Computed values

* 4H-carborundum, Be at the C position (BeC), C(k) site, total magnetization 0 μ_B (q = +4) and 1 μ_B (q = +3): DD-r2SCAN (remark: it has rearranged away from the named sites; an unsure charge correction; such values missed their lab check) lattice relaxation energy in charge state +4, starting from the relaxed structure of charge state +3 0.56 eV, Huang–Rhys factor S for relaxation in charge state +4 from the geometry of charge state +3 12, accepting-mode phonon energy ħΩ for charge state +4, along the +4/+3 configuration coordinate 44 meV, lattice relaxation energy in charge state +3, starting from the relaxed structure of charge state +4 0.52 eV, Huang–Rhys factor S for relaxation in charge state +3 from the geometry of charge state +4 11, accepting-mode phonon energy ħΩ for charge state +3, along the +4/+3 configuration coordinate 44 meV